Te substituting for S (site 3 of 3) in Ta2WS5Se in Cm (1 in 20) was studied in r2SCAN+D3(BJ), where its a-axis lattice constant equals 5.736 Å, its unit-cell parameter b equals 9.922 Å, its lattice constant c equals 6.493 Å, its mean distance between the dopant and its 3 nearest neighbours equals 2.764 Å and its ΔV/V (per-atom volumes) equals 1.874 %. Pb substituting for Ga (site 2 of 3) in Mg2NiGa8 in Cmmm (1 in 24) was studied in r2SCAN+SOC (remark: doubtful: it includes the strain energy of another functional's geometry), where its substitution energy E_sub equals 0.76 eV. Within DFT-LDA, monoclinic Mn5Fe2 in C2/c, monoclinic is found to have a density of electronic states g(E) within roughly 0.4 eV on either side of the Fermi level of 1.227 states/eV per atom. Within GGA-PBEsol, the (001) surface plane of orthorhombic NbPtAu in Cmcm, orthorhombic (thickness t = 6.9 Å) is found to have a density of electronic states g(E) within roughly 0.2 eV on either side of the Fermi level of 1.227 states/eV per atom. The (001) surface of Na2Cu2ZrS4 in C2/m (13.0 Å film) was studied in mBEEF (remark: doubtful: it includes the strain energy of another functional's geometry), where its surface formation energy equals 0.30 J/m2. Within HISS, Sr3Mg2Al4 in C2/m is found to have a computed electronic band gap of 0.00 eV. Cl substituting for O (2-fold site) in trigonal K3YV2O8 in P-3m1, trigonal (x_Cl = 4.17%) was studied in GW (G₀W₀@HSE06) (remark: doubtful), where its computed maximum gap around the Fermi energy equals 4.037 eV. Within GGA-PBEsol, the (110) surface plane of cubic RuPtP in F-43m, cubic (thickness t = 7.8 Å) is found to have a surface formation energy of 1.96 J/m2. Within GGA-PBEsol, the (100) surface plane of orthorhombic K3F2Br in Immm, orthorhombic (thickness t = 4.3 Å) is found to have a CBM depth below vacuum of 1.13 eV. Within HSE, a (110) surface slab of La5AgZn4 (around 8 angstroms thick, outermost silver swapped out for copper) is found to have an electron work function of 3.07 eV. Within DFT-LDA, a neutral Ru vacancy (4-fold site) in CaRu6P4 in P-6m2 (33-atom cell) (remark: doubtful: the average over energy may be far from the value at the Fermi level itself, and can even change the other way) is found to have a density of electronic states g(E) within roughly 0.4 eV on either side of the Fermi level of 0.590 states/eV per atom. The (010) surface plane of monoclinic InBiS2 in C2/m, monoclinic (thickness t = 5.6 Å) was studied in r2SCAN+SOC, where its VBM depth below vacuum equals 5.36 eV. Within DFT-LDA, tetragonal Ag4Cu in P4/mmm, tetragonal is found to have a density of electronic states g(E) within roughly 0.2 eV on either side of the Fermi level of 0.281 states/eV per atom. Within r2SCAN+SOC, the (11-20) surface plane of hexagonal ScAgGe in P-6m2, hexagonal (thickness t = 10.8 Å) is found to have an electron work function of 4.26 eV. Within HISS+SOC, orthorhombic Ca2IrPtSn4 in Amm2, orthorhombic is found to have a density of electronic states g(E) within roughly 0.4 eV on either side of the Fermi level of 0.231 states/eV per atom. Within DFT-LDA, rhombohedral SrRuIr2Ga4 in R-3m, rhombohedral is found to have a density of electronic states g(E) within roughly 0.4 eV on either side of the Fermi level of 0.410 states/eV per atom. Within HSE, a (11-20) surface slab of Ta3TiC4 (approximately 8 Å thick, {110} in cubic notation, with tungsten replacing the outermost tantalum) is found to have a computed electronic band gap of 0.00 eV. The (11-20) surface plane of hexagonal WMo2Ru3 in P-6m2, hexagonal (thickness t = 4.1 Å) was studied in HSE, where its electron work function equals 3.91 eV. Within DFT-LDA, hexagonal Y3IrNi2Al3 in P-62m, hexagonal is found to have a density of electronic states g(E) within roughly 0.4 eV on either side of the Fermi level of 0.788 states/eV per atom. Within HSE, a neutral N interstitial in monoclinic TaPt4 in C2/m, monoclinic (supercell of 30 atoms) is found to have a density of electronic states g(E) within roughly 0.4 eV on either side of the Fermi level of 0.606 states/eV per atom. Within vdW-DF-cx, K substituting for Ba (site 1 of 2) in orthorhombic Ba3LaTe4 in Cmmm, orthorhombic (1 out of 12) (remark: doubtful: it includes the strain energy of another functional's geometry) is found to have a substitution energy E_sub of 0.66 eV. Within TM, Si substituting for Te in NiAs-type magnesium telluride in P6_3/mmc, hexagonal (1 out of 24) is found to have a cell spin magnetic moment of 1.993 Bohr magnetons and a maximum site-projected spin moment of 0.346 Bohr magnetons. LuRh2 Laves phase was studied in HISS, where its density of electronic states g(E) within roughly 0.4 eV on either side of the Fermi level equals 0.504 states/eV per atom. Within r²SCAN, the (110) surface plane of tetragonal NbNi in P4/mmm, tetragonal (thickness t = 7.6 Å) is found to have a density of electronic states g(E) within roughly 0.2 eV on either side of the Fermi level of 1.317 states/eV per atom. Within GGA-PBEsol, the (010) surface of Al2B2N3As in Cm (6.6 Å film) is found to have a computed electronic band gap of 0.95 eV. The (110) surface plane of orthorhombic Mg4In3 in Immm, orthorhombic (thickness t = 7.8 Å) was studied in r²SCAN, where its mean nearest-neighbor separation equals 3.097 Å, its geometric slab thickness excluding atomic radii equals 5.383 Å and its shortest interatomic distance d_min equals 3.074 Å. A neutral vacant Pd site in rhombohedral Pd3Tl2Se2 in R-3m, rhombohedral (supercell of 28 atoms) was studied in r2SCAN+SOC, where its density of electronic states g(E) within roughly 0.4 eV on either side of the Fermi level equals 0.484 states/eV per atom. The (010) surface plane of monoclinic Mo2N3 in Cm, monoclinic (thickness t = 17.1 Å) was studied in r²SCAN, where its mean nearest-neighbor separation equals 2.011 Å, its geometric slab thickness excluding atomic radii equals 15.73 Å and its shortest interatomic distance d_min equals 1.887 Å. Within HISS, the (110) surface plane of tetragonal Nb2VAu in P4/mmm, tetragonal (thickness t = 11.4 Å) is found to have a computed electronic band gap of 0.00 eV. Within HSE, the (110) surface plane of tetragonal Hf2CrRh in P4/mmm, tetragonal (thickness t = 4.5 Å) is found to have a computed electronic band gap of 0.00 eV. Se substituting for Te in monoclinic SbGaS2Te in Cc, monoclinic (1 out of 6) was studied in GGA-PBEsol, where its substitution energy E_sub equals -0.30 eV. Within DFT-LDA, an atomically thin sheet of monoclinic PdV2S2Se4 in C2/m, monoclinic (1 monolayer) is found to have a density of electronic states g(E) within roughly 0.2 eV on either side of the Fermi level of 0.273 states/eV per atom.